{"compound": "TaSi3C4", "space_group": "R3m, #160", "method": "SevenNet-l3i5 (machine-learned potential)", "lowest optical phonon at the zone centre (negative if imaginary) [cm⁻¹]": 85.24}
{"compound": "AgZnPO4", "space_group": "I-4, #82", "method": "SevenNet-0 (machine-learned potential)", "lowest optical phonon at the zone centre (negative if imaginary) [cm⁻¹]": 49.39}
{"compound": "RbLiAgF6", "space_group": "P-31c, #163", "method": "PET-MAD-S 1.6 (machine-learned potential)", "lowest optical phonon at the zone centre (negative if imaginary) [cm⁻¹]": -176.0}
{"compound": "3R-CuInO2", "system": "-1.5% [1-100] uniaxial strain, lateral dimensions fixed", "method": "SevenNet-l3i5+D3(BJ) (machine-learned potential)", "lowest optical phonon at the zone centre (negative if imaginary) [cm⁻¹]": 120.0}